First-principles data

Ac2ZrN2S2 [I4/mmm] by DFT-r2SCAN -> r2SCAN gap without the coupling 1.29 eV